According to RPBE//r2SCAN+rVV10, the reaction NH2(g) + H* → NH3(g) (abstraction by a radical) at a surface N adatom on H-covered AlN(0001) with a 2×2 N-adatom reconstruction (1.00 nm² cell) (remark: r2SCAN+rVV10 missed its lab check on barriers; no saddle was found; the barrier may be largely the molecule's release from another site; the surface has already gained unpaired spins) has an activation barrier relative to the adsorbed state of 1.65 eV.
According to ωB97M-V//r2SCAN+rVV10, the reaction butanal → butanal* (bound by its C and its O) on amorphous Al$_{2}$O$_{3}$ with 7.2×10¹⁴ OH/cm² (1.11 nm² cell) (remark: r2SCAN+rVV10 missed its lab check on barriers; includes a surface proton's move; one patch of a glass that a learned potential made; the slab has a lower form) has an activation energy from the adsorbed state of 0.64 eV.
According to RPBE//r2SCAN+rVV10, the reaction C2H4(g) → C2H4* (addition to dangling bonds; one C atom bonds to the bare site) at a bare C atom on otherwise H-covered 4H-SiC(000-1) (a neighbouring C bears H, 0.98 nm² cell) (remark: r2SCAN+rVV10 missed its lab check on barriers) has an activation barrier relative to the adsorbed state of 0.34 eV, a ΔE$_{TS}$ with reactants at infinite separation as reference of 0.49 eV, an activation energy for the back reaction of 0.59 eV and an overall barrier height, largest energy difference between any state and a later, higher one of 0.49 eV.
According to ωB97M-V//r2SCAN+rVV10, the reaction N-H* + IiPr → N* and (IiPr·H)* (IiPr = 1,3-diisopropylimidazol-2-ylidene) on amorphous Si$_{3}$N$_{4}$, surface groups: 4.3 NH$_{2}$/nm² + 4.3 NH/nm² (2.33 nm² cell) (remark: r2SCAN+rVV10 missed its lab check on barriers; its edge-sharing tetrahedra may be unusually reactive; one patch of a glass that a learned potential made; the slab has a lower form) has an activation energy from the adsorbed state of 0.59 eV and a ΔE‡ relative to the separated reactants of -0.57 eV.
According to rev-vdW-DF2//r2SCAN+rVV10, the reaction ZrCl4 → ZrCl3* + Cl* on pristine (100) surface of TiN (1.16 nm² cell) (remark: r2SCAN+rVV10 missed its lab check on barriers) has an activation energy from the adsorbed state of 1.42 eV and a ΔE‡ relative to the separated reactants of -1.97 eV.
At the r2SCAN+rVV10 level, the reaction GeH4(g) + Cl* → H* + GeH3Cl(g) (exchange with a surface group; the two bonds swap partners) at a surface Ge atom on chlorine-terminated Ge(111) surface (1.25 nm² cell) (remark: not checked against measurements) shows an activation barrier relative to the adsorbed state of 1.79 eV, a ΔE$_{TS}$ with reactants at infinite separation as reference of 1.65 eV, a reverse barrier from the adsorbed products of 1.89 eV and an overall activation energy, largest rise from any state to a later one, with desorption included of 1.79 eV.
According to HSE06-D3(BJ)//r2SCAN+rVV10, the reaction O-H* + SiMe3(NMe2) → O-SiMe3* + HNMe2 (SiMe3(NMe2) = (dimethylamino)trimethylsilane) on silicon (100)-(2×1) surface in which every dimer carries one OH group and one hydrogen atom (OH always on the same side of the row) (1.18 nm² cell) (remark: r2SCAN+rVV10 missed its lab check on barriers) has an activation energy from the adsorbed state of 0.60 eV and a ΔE‡ relative to the separated reactants of -0.25 eV.
According to r2SCAN+rVV10, the reaction O-Hf(NEtMe)3* + H2O2 → O-Hf(NEtMe)2(OOH)* + HNEtMe (co-reactant's ligand exchange; following O-H* + Hf(NEtMe)4 → O-Hf(NEtMe)3* + HNEtMe; the grafted Hf is bonded to one O and one OH of the surface) on SiO$_{2}$(101) surface (α-cristobalite) bearing 4.9 OH/nm² as single silanols (1.63 nm² cell) (remark: this method missed its lab check on barriers; a barrierless path may exist) has an activation barrier relative to the adsorbed state of 0.11 eV, a ΔE$_{TS}$ with reactants at infinite separation as reference of -0.69 eV, a reverse barrier from the adsorbed products of 0.66 eV and an overall activation energy, largest rise from any state to a later one, with desorption included of 0.75 eV.